formula	symmetry	system	theory	remark	result	expt.
chalcopyrite SnCdP2	-	(100)-plane biaxial strain: -2%	B3PW91	-	calculated smallest direct gap 1.519 eV	unstrained SnCdP2 (chalcopyrite, I-42d): band gap 1.17 eV
tetragonal mercury zinc telluride (Hg2Zn5Te7)	I-4m2	-	Stillinger-Weber (force field)	-	lowest optical phonon at the zone centre (negative if imaginary) 25.90 cm⁻¹	-
MnIr2Sn4	R-3m	-	DFT (r2SCAN)	not the ground state; doubtful: it relaxed to a cell whose proportions differ from the given one's by over 8%	elastic constant C13 79.40 GPa; elastic constant C33 92.90 GPa; elastic constant C44 15.20 GPa; largest spin moment on one atom 4.086 μB; Poisson's ratio (Hill average) 0.406; longitudinal speed of sound in a polycrystal 3.427 km/s	-
La6FeCoSn2	I4mm	-3% uniaxial strain along [100]	DFT (PBEsol)	-	density of states within about 0.2 eV of the Fermi level 0.664 states/eV per atom; energy relative to the unstrained cell 7.099 meV/atom; uniaxial stress, positive in tension -2.665 GPa	-
C9H8BrNO	P-1	-	r2SCAN+D3(BJ)	-	lowest optical phonon at the zone centre (negative if imaginary) 45.38 cm⁻¹	-
LaBiO3	P-3m1	-	DFT (r2SCAN)	-	mean electron mass 0.86 electron masses	-
trigonal Ir-Ni compound Ir2Ni	P-3m1	(11-20)-plane biaxial strain: +1.5%	HSE12s	-	volume 13.2 Å³ per atom	-
tetragonal cesium thallium scandium chloride (Cs2TlScCl6)	P4/mmm	-	PET-OMAD-S (machine-learned potential)	-	elastic constant C11 43.22 GPa; elastic constant C12 6.79 GPa; elastic constant C13 3.39 GPa; elastic constant C33 32.92 GPa; elastic constant C44 -0.75 GPa	-